Relaxed structures from a DFT study of Cr on Ge's site at the perfect screw dislocation in Ge (Fd-3m)

They can include metastable forms and reference structures, such as a clean host or a free molecule. Learned potentials proposed many of the starting structures, and made any amorphous part.

The defect in the dipole's cell (CrGe575, net moment 3.8 μB), relaxed in r2SCAN:
576
Lattice="21.2816 -19.7002 2.0054 20.7081 19.7002 -2.014 0 0 16.0607" pbc="T T T"
Ge 30.175 10.248 -1.007
Ge 27.845 9.463 -0.778
Ge 13.865 6.906 -0.661
Ge 13.868 9.367 -0.728
Ge 25.531 6.184 -0.57
Ge 16.185 10.21 -0.586
Ge 23.177 10.282 -0.573
Ge 16.179 12.673 -0.551
Ge 25.487 13.587 -0.612
Ge 18.557 6.139 -0.491
Ge 20.872 6.981 -0.483
Ge 20.858 9.442 -0.528
Ge 23.166 12.746 -0.518
Ge 18.495 13.51 -0.475
Ge 18.591 3.68 -0.342
Ge 18.466 15.971 -0.334
Ge 20.772 16.824 -0.313
Ge 20.699 19.28 -0.052
Ge 33.553 0.338 -0.031
Ge 16.452 0.379 -0.03
Ge 40.782 0.405 0.008
Ge 14.192 -0.473 0.051
Ge 28.204 -0.272 0.08
Ge 5.831 0.472 0.087
Ge 25.801 -3.625 0.42
Ge 14.116 -2.937 0.377
Cr 30.561 0.551 0.447
Ge 5.711 2.921 0.377
Ge 36.046 3.632 0.41
Ge 33.719 2.79 0.535
Ge 28.125 -2.748 0.583
Ge 8.044 3.672 0.631
Ge 11.826 -6.295 0.749
Ge 11.836 -3.875 0.67
Ge 8.044 6.152 0.734
Ge 30.458 -6.957 0.875
Ge 31.354 6.951 0.866
Ge 31.356 9.417 0.946
Ge 10.358 9.424 1.009
Ge 9.472 -6.989 1.082
Ge 10.359 6.955 1.091
Ge 32.762 -6.117 1.212
Ge 29.044 3.718 1.203
Ge 29.021 6.175 1.174
Ge 12.692 10.209 1.226
Ge 32.741 -3.617 1.31
Ge 26.68 10.283 1.276
Ge 26.674 12.754 1.342
Ge 7.062 -2.776 1.438
Ge 12.753 2.799 1.405
Ge 15.052 6.106 1.393
Ge 24.365 7.005 1.449
Ge 17.361 9.404 1.437
Ge 24.352 9.467 1.416
Ge 15.003 13.497 1.441
Ge 15.073 3.643 1.549
Ge 22.047 6.167 1.532
Ge 17.371 6.943 1.489
Ge 19.678 10.243 1.479
Ge 19.665 12.703 1.525
Ge 21.979 13.545 1.513
Ge 4.747 -3.643 1.561
Ge 35.086 -2.906 1.585
Ge 26.734 2.889 1.575
Ge 10.754 -0.567 1.679
Ge 19.769 2.859 1.7
Ge 22.077 3.705 1.673
Ge 21.945 16.005 1.662
Ge 34.919 -0.455 1.892
Ge 26.723 0.422 1.905
Ge 17.549 -0.451 2.038
Ge 24.44 -0.395 1.989
Ge 2.277 0.438 1.989
Ge 12.972 0.371 1.966
Ge 19.852 0.403 1.984
Ge 37.258 0.383 1.997
Ge 6.97 -0.341 2.116
Ge 20.028 -16.838 2.28
Ge 22.336 -15.985 2.3
Ge 22.253 -3.693 2.307
Ge 17.6 -2.91 2.282
Ge 22.318 -13.524 2.438
Ge 19.962 -6.996 2.444
Ge 15.29 -3.753 2.386
Ge 24.56 -2.842 2.354
Ge 37.242 2.832 2.361
Ge 4.538 3.741 2.389
Ge 17.652 -12.762 2.482
Ge 24.633 -12.683 2.514
Ge 17.65 -10.299 2.533
Ge 24.636 -10.22 2.549
Ge 19.967 -9.457 2.489
Ge 15.301 -6.213 2.527
Ge 22.276 -6.152 2.455
Ge 15.33 -13.601 2.575
Ge 26.964 -6.913 2.626
Ge 10.624 -2.893 2.617
Ge 12.983 -9.502 2.736
Ge 26.952 -9.374 2.69
Ge 12.987 -7.049 2.742
Ge 29.324 -3.638 2.705
Ge 32.515 3.633 2.666
Ge 29.299 -6.112 2.826
Ge 9.199 3.007 2.765
Ge 32.534 6.101 2.807
Ge 30.098 0.467 3.012
Ge 9.1 0.597 3.05
Ge 30.176 10.256 3.01
Ge 33.969 -7.031 3.217
Ge 8.298 -6.132 3.161
Ge 30.18 2.903 3.2
Ge 11.548 6.115 3.169
Ge 27.864 6.976 3.244
Ge 27.852 9.448 3.248
Ge 8.312 -3.656 3.283
Ge 11.552 3.643 3.315
Ge 13.863 9.399 3.285
Ge 31.624 -2.85 3.387
Ge 25.534 6.186 3.449
Ge 13.872 6.933 3.356
Ge 16.187 10.218 3.427
Ge 23.173 10.275 3.439
Ge 25.481 13.575 3.39
Ge 18.548 6.132 3.521
Ge 20.866 6.974 3.528
Ge 20.853 9.436 3.484
Ge 16.176 12.679 3.459
Ge 23.161 12.737 3.493
Ge 18.492 13.518 3.54
Ge 36.265 -3.741 3.586
Ge 3.541 -2.838 3.629
Ge 16.266 2.819 3.617
Ge 25.561 3.727 3.575
Ge 38.576 -2.906 3.694
Ge 23.252 2.89 3.7
Ge 18.579 3.67 3.668
Ge 18.465 15.979 3.681
Ge 20.771 16.827 3.705
Ge 38.511 -0.447 3.942
Ge 27.966 -0.344 3.939
Ge 3.373 -0.393 3.985
Ge 21.025 -0.418 4.017
Ge 16.314 0.371 3.991
Ge 23.315 0.434 3.979
Ge 40.817 0.403 3.993
Ge 20.688 19.282 3.988
Ge 13.993 -0.488 4.101
Ge 33.941 0.368 4.058
Ge 5.632 0.458 4.065
Ge 23.514 -16.807 4.28
Ge 18.85 -16.027 4.323
Ge 18.771 -3.728 4.306
Ge 21.078 -2.875 4.282
Ge 18.792 -6.188 4.444
Ge 25.75 -3.645 4.431
Ge 14.113 -2.938 4.391
Ge 31.733 -0.552 4.45
Ge 5.708 2.922 4.392
Ge 36.057 3.646 4.434
Ge 18.83 -13.565 4.467
Ge 25.805 -13.501 4.524
Ge 21.146 -12.721 4.456
Ge 21.141 -10.259 4.499
Ge 23.459 -9.417 4.541
Ge 16.477 -7.028 4.522
Ge 23.455 -6.954 4.489
Ge 14.156 -12.791 4.63
Ge 16.477 -9.489 4.556
Ge 25.773 -6.111 4.588
Ge 11.779 -3.689 4.646
Ge 28.061 -2.783 4.558
Ge 33.739 2.802 4.57
Ge 28.126 -12.686 4.697
Ge 14.161 -10.334 4.696
Ge 28.129 -10.228 4.712
Ge 11.78 -6.169 4.749
Ge 7.988 3.859 4.686
Ge 7.999 6.278 4.765
Ge 30.47 -6.987 4.895
Ge 31.352 6.949 4.88
Ge 30.459 -9.447 4.968
Ge 10.364 9.425 5.027
Ge 31.354 9.415 4.959
Ge 9.465 -6.975 5.106
Ge 10.355 6.965 5.1
Ge 32.824 -6.3 5.228
Ge 29.036 6.143 5.228
Ge 32.835 -3.881 5.301
Ge 29.044 3.668 5.307
Ge 12.698 10.195 5.275
Ge 26.666 10.298 5.279
Ge 7.069 -2.817 5.42
Ge 15.049 6.093 5.406
Ge 24.347 9.466 5.43
Ge 26.659 12.759 5.355
Ge 12.764 2.761 5.452
Ge 22.04 6.169 5.544
Ge 17.37 6.938 5.506
Ge 24.357 7.004 5.461
Ge 17.359 9.403 5.452
Ge 19.68 10.243 5.493
Ge 19.667 12.706 5.539
Ge 15.015 13.483 5.469
Ge 21.984 13.549 5.527
Ge 4.75 -3.663 5.563
Ge 35.107 -2.935 5.61
Ge 26.716 2.913 5.602
Ge 15.081 3.624 5.569
Ge 9.065 0.55 5.694
Ge 19.76 2.86 5.71
Ge 22.069 3.709 5.682
Ge 21.951 16.012 5.677
Ge 26.802 0.461 5.926
Ge 17.546 -0.454 6.002
Ge 35.182 -0.471 5.956
Ge 6.847 -0.388 5.983
Ge 24.496 -0.388 6.017
Ge 19.832 0.403 5.969
Ge 37.438 0.377 6.025
Ge 12.855 0.326 6.131
Ge 2.28 0.436 6.055
Ge 20.039 -16.842 6.289
Ge 22.345 -15.994 6.31
Ge 22.25 -3.687 6.328
Ge 17.591 -2.91 6.288
Ge 15.285 -3.758 6.404
Ge 24.559 -2.837 6.379
Ge 37.272 2.823 6.366
Ge 4.537 3.739 6.402
Ge 22.324 -13.533 6.451
Ge 17.655 -12.754 6.499
Ge 24.639 -12.692 6.529
Ge 17.65 -10.294 6.55
Ge 19.968 -9.453 6.507
Ge 19.961 -6.992 6.464
Ge 15.301 -6.217 6.533
Ge 22.277 -6.149 6.472
Ge 15.337 -13.594 6.6
Ge 24.632 -10.233 6.563
Ge 26.951 -6.954 6.633
Ge 9.197 2.874 6.633
Ge 12.977 -9.496 6.721
Ge 26.957 -9.419 6.698
Ge 12.979 -7.036 6.707
Ge 29.27 -3.673 6.682
Ge 32.506 3.632 6.701
Ge 29.276 -6.141 6.828
Ge 10.626 -3.021 6.779
Ge 32.522 6.108 6.825
Ge 31.748 -0.644 7.023
Ge 30.173 10.254 7.022
Ge 10.724 -0.611 7.064
Ge 8.277 -6.129 7.183
Ge 31.627 -3.056 7.236
Ge 11.528 6.106 7.178
Ge 27.837 7.03 7.235
Ge 27.838 9.48 7.248
Ge 33.985 -7.055 7.289
Ge 8.273 -3.659 7.33
Ge 30.188 2.871 7.337
Ge 11.51 3.633 7.299
Ge 13.872 9.357 7.305
Ge 13.867 6.899 7.371
Ge 16.186 10.207 7.447
Ge 25.487 13.585 7.414
Ge 18.557 6.139 7.539
Ge 25.525 6.195 7.463
Ge 20.873 6.98 7.547
Ge 20.858 9.442 7.502
Ge 23.177 10.282 7.456
Ge 16.181 12.67 7.485
Ge 23.165 12.746 7.511
Ge 36.283 -3.759 7.606
Ge 3.558 -2.841 7.637
Ge 16.286 2.828 7.644
Ge 25.541 3.736 7.603
Ge 18.496 13.509 7.56
Ge 38.584 -2.911 7.722
Ge 23.233 2.894 7.713
Ge 18.593 3.68 7.688
Ge 18.466 15.97 7.705
Ge 20.772 16.823 7.723
Ge 33.863 0.317 7.924
Ge 38.542 -0.457 8.012
Ge 3.502 -0.393 8.014
Ge 20.98 -0.418 8.02
Ge 27.837 -0.394 8.038
Ge 16.457 0.381 8.001
Ge 23.277 0.436 7.971
Ge 40.816 0.405 8.037
Ge 20.691 19.278 7.998
Ge 14.196 -0.471 8.082
Ge 5.824 0.47 8.119
Ge 23.511 -16.805 8.305
Ge 18.867 -16.02 8.333
Ge 18.76 -3.723 8.32
Ge 21.065 -2.874 8.297
Ge 30.049 0.553 8.289
Ge 25.749 -3.664 8.445
Ge 14.118 -2.936 8.408
Ge 5.708 2.92 8.408
Ge 36.07 3.625 8.433
Ge 18.839 -13.562 8.478
Ge 25.807 -13.502 8.548
Ge 21.152 -12.72 8.466
Ge 21.144 -10.26 8.512
Ge 16.467 -7.027 8.539
Ge 23.453 -6.96 8.504
Ge 18.782 -6.185 8.46
Ge 14.146 -12.776 8.646
Ge 16.472 -9.488 8.573
Ge 23.46 -9.42 8.554
Ge 25.772 -6.126 8.597
Ge 28.066 -2.823 8.587
Ge 33.756 2.761 8.553
Ge 14.145 -10.306 8.708
Ge 11.837 -3.873 8.7
Ge 8.042 3.669 8.662
Ge 28.12 -12.668 8.764
Ge 28.125 -10.215 8.758
Ge 11.827 -6.293 8.779
Ge 8.042 6.149 8.766
Ge 30.463 -6.98 8.903
Ge 31.353 6.972 8.9
Ge 30.462 -9.445 8.984
Ge 10.357 9.415 9.043
Ge 31.359 9.434 8.977
Ge 9.472 -6.985 9.112
Ge 10.358 6.948 9.123
Ge 32.791 -6.213 9.248
Ge 28.999 6.276 9.225
Ge 32.798 -3.753 9.327
Ge 28.995 3.855 9.291
Ge 12.696 10.183 9.269
Ge 26.677 10.293 9.306
Ge 12.754 2.8 9.436
Ge 15.052 6.106 9.428
Ge 24.351 9.471 9.448
Ge 26.672 12.76 9.372
Ge 7.06 -2.775 9.467
Ge 17.372 6.941 9.521
Ge 24.362 7.01 9.483
Ge 17.362 9.402 9.47
Ge 19.679 10.242 9.511
Ge 15.004 13.486 9.483
Ge 21.98 13.545 9.546
Ge 4.745 -3.644 9.59
Ge 35.11 -2.943 9.618
Ge 26.716 2.92 9.612
Ge 15.073 3.644 9.582
Ge 22.046 6.169 9.565
Ge 19.666 12.702 9.56
Ge 10.755 -0.565 9.707
Ge 19.769 2.86 9.734
Ge 22.076 3.707 9.71
Ge 21.944 16.004 9.697
Ge 35.026 -0.489 9.926
Ge 24.385 -0.392 10.035
Ge 2.271 0.436 10.031
Ge 12.973 0.372 9.997
Ge 19.854 0.405 10.029
Ge 37.326 0.373 10.025
Ge 26.644 0.457 9.966
Ge 17.55 -0.449 10.075
Ge 6.967 -0.341 10.147
Ge 20.039 -16.838 10.308
Ge 22.343 -15.984 10.33
Ge 22.243 -3.694 10.34
Ge 17.601 -2.908 10.316
Ge 15.292 -3.751 10.418
Ge 24.547 -2.84 10.386
Ge 37.26 2.825 10.387
Ge 4.536 3.739 10.422
Ge 22.32 -13.525 10.468
Ge 17.655 -12.763 10.51
Ge 24.634 -12.685 10.544
Ge 19.967 -9.458 10.519
Ge 19.958 -6.997 10.475
Ge 22.272 -6.153 10.485
Ge 15.335 -13.605 10.601
Ge 17.649 -10.3 10.563
Ge 24.633 -10.224 10.579
Ge 15.303 -6.209 10.558
Ge 10.624 -2.891 10.646
Ge 26.949 -9.382 10.719
Ge 26.954 -6.924 10.653
Ge 29.298 -3.66 10.716
Ge 32.555 3.648 10.677
Ge 12.986 -9.494 10.767
Ge 12.989 -7.043 10.773
Ge 29.289 -6.132 10.844
Ge 9.198 3.007 10.796
Ge 32.548 6.118 10.829
Ge 30.084 0.608 10.879
Ge 30.177 10.27 11.041
Ge 9.099 0.597 11.079
Ge 8.298 -6.127 11.19
Ge 30.206 3.013 11.21
Ge 11.548 6.114 11.202
Ge 33.98 -7.067 11.267
Ge 8.313 -3.653 11.313
Ge 31.633 -2.958 11.314
Ge 11.551 3.643 11.347
Ge 27.852 7.023 11.298
Ge 13.863 9.397 11.331
Ge 27.846 9.481 11.29
Ge 13.872 6.931 11.395
Ge 25.483 13.575 11.423
Ge 25.533 6.197 11.486
Ge 20.855 9.436 11.516
Ge 16.188 10.215 11.463
Ge 23.173 10.276 11.472
Ge 16.175 12.675 11.5
Ge 23.163 12.737 11.525
Ge 36.263 -3.751 11.636
Ge 16.267 2.819 11.649
Ge 25.561 3.737 11.625
Ge 18.548 6.132 11.553
Ge 20.865 6.975 11.561
Ge 18.491 13.517 11.575
Ge 38.57 -2.909 11.736
Ge 3.541 -2.841 11.662
Ge 23.254 2.894 11.739
Ge 18.579 3.67 11.701
Ge 18.459 15.979 11.721
Ge 20.766 16.826 11.741
Ge 27.992 -0.316 11.922
Ge 38.478 -0.455 12.019
Ge 3.372 -0.395 12.022
Ge 16.313 0.372 12.026
Ge 33.985 0.382 12.036
Ge 20.68 19.281 12.032
Ge 31.784 -0.615 12.086
Ge 13.992 -0.487 12.133
Ge 21.037 -0.413 12.067
Ge 23.33 0.441 12.051
Ge 40.792 0.398 12.05
Ge 5.631 0.458 12.1
Ge 23.512 -16.809 12.314
Ge 18.777 -3.724 12.34
Ge 21.085 -2.87 12.32
Ge 18.862 -16.026 12.351
Ge 14.114 -2.935 12.422
Ge 5.708 2.922 12.425
Ge 18.835 -13.564 12.496
Ge 21.15 -12.718 12.486
Ge 21.144 -10.255 12.529
Ge 23.459 -6.947 12.518
Ge 18.797 -6.184 12.477
Ge 25.757 -3.63 12.456
Ge 36.073 3.649 12.455
Ge 25.803 -13.503 12.556
Ge 16.483 -9.484 12.587
Ge 23.462 -9.412 12.571
Ge 16.481 -7.023 12.553
Ge 25.778 -6.101 12.615
Ge 28.073 -2.765 12.575
Ge 33.756 2.816 12.591
Ge 14.168 -12.782 12.656
Ge 28.125 -12.688 12.729
Ge 14.167 -10.326 12.724
Ge 28.125 -10.23 12.743
Ge 11.78 -3.685 12.676
Ge 7.988 3.86 12.718
Ge 11.782 -6.164 12.78
Ge 7.999 6.28 12.796
Ge 30.456 -6.989 12.923
Ge 31.366 6.964 12.905
Ge 30.454 -9.45 12.997
Ge 31.36 9.427 12.985
Ge 9.466 -6.965 13.136
Ge 10.354 6.97 13.132
Ge 10.361 9.432 13.059
Ge 29.051 6.163 13.25
Ge 32.807 -6.302 13.252
Ge 32.806 -3.881 13.315
Ge 29.075 3.693 13.341
Ge 12.688 10.22 13.311
Ge 26.665 10.304 13.325
Ge 15.05 6.091 13.441
Ge 26.659 12.763 13.394
Ge 7.071 -2.817 13.45
Ge 12.763 2.76 13.483
Ge 17.37 6.936 13.538
Ge 24.356 7.007 13.499
Ge 17.361 9.401 13.484
Ge 24.347 9.468 13.464
Ge 19.681 10.242 13.525
Ge 15.005 13.492 13.5
Ge 4.753 -3.663 13.595
Ge 35.07 -2.931 13.643
Ge 26.749 2.911 13.629
Ge 15.081 3.622 13.602
Ge 22.04 6.17 13.577
Ge 19.669 12.704 13.57
Ge 21.987 13.549 13.558
Ge 9.067 0.55 13.723
Ge 19.762 2.86 13.743
Ge 22.07 3.71 13.719
Ge 21.954 16.011 13.706
Ge 17.547 -0.453 14.036
Ge 6.851 -0.388 14.013
Ge 19.833 0.404 14.009
Ge 26.955 0.476 14.027
Ge 35.011 -0.472 14.059
Ge 24.599 -0.362 14.064
Ge 2.275 0.435 14.092
Ge 37.318 0.363 14.091
Ge 12.853 0.325 14.162
Ge 20.031 -16.845 14.327
Ge 22.34 -15.997 14.344
Ge 17.594 -2.908 14.32
Ge 15.287 -3.755 14.435
Ge 22.275 -3.673 14.361
Ge 24.592 -2.815 14.419
Ge 37.247 2.819 14.409
Ge 4.535 3.741 14.434
Ge 22.322 -13.535 14.483
Ge 17.661 -12.75 14.528
Ge 19.974 -9.446 14.538
Ge 19.972 -6.984 14.495
Ge 22.289 -6.136 14.505
Ge 15.344 -13.589 14.626
Ge 24.637 -12.692 14.56
Ge 17.656 -10.288 14.58
Ge 24.631 -10.232 14.594
Ge 15.304 -6.213 14.564
Ge 31.387 -0.589 14.567
Ge 12.982 -9.489 14.75
Ge 26.955 -9.416 14.728
Ge 12.981 -7.03 14.736
Ge 26.947 -6.95 14.662
Ge 29.249 -3.666 14.715
Ge 9.199 2.875 14.663
Ge 32.519 3.665 14.703
Ge 10.626 -3.02 14.81
Ge 32.543 6.13 14.846
Ge 29.266 -6.135 14.855
Ge 10.723 -0.611 15.096
Ge 8.278 -6.128 15.216
Ge 31.585 -2.961 15.199
Ge 30.259 2.723 15.239
Ge 11.527 6.11 15.208
Ge 33.963 -7.018 15.33
Ge 11.51 3.636 15.329
Ge 27.85 7.006 15.274
Ge 8.274 -3.658 15.361
Ge 36.257 -3.749 15.639
Ge 25.56 3.725 15.632
Ge 3.561 -2.841 15.667
Ge 16.285 2.826 15.674
Ge 23.247 2.893 15.741
Ge 38.564 -2.906 15.755
Ge 3.511 -0.392 16.042
Ge 21.006 -0.415 16.045
Ge 23.314 0.434 15.996
Ge 38.492 -0.451 16.051
Ge 23.509 -16.805 16.338
Ge 18.768 -3.719 16.349
Ge 21.077 -2.871 16.326
Ge 18.85 -16.027 16.367
Ge 18.833 -13.565 16.511
Ge 21.149 -12.719 16.498
Ge 21.148 -10.256 16.543
Ge 23.469 -6.943 16.536
Ge 18.788 -6.18 16.49
Ge 25.808 -13.499 16.58
Ge 16.479 -9.481 16.603
Ge 23.466 -9.409 16.585
Ge 16.472 -7.021 16.569
Ge 25.792 -6.098 16.63
Ge 14.16 -12.761 16.673
Ge 14.153 -10.295 16.737
Ge 28.122 -12.661 16.795
Ge 28.127 -10.206 16.789
Ge 30.462 -9.428 17.014
